Simulation summary

## tetragonal Pb4ZnSeTe4 in I4/mmm, No. 139
r²SCAN results
computed E_gap: 0.7 eV

## triclinic C14H12N2O4 in P-1, No. 2, under biaxial strain of -1.6% in the (001) plane
DD-RSH-CAM results
computed E_gap: 5.8 eV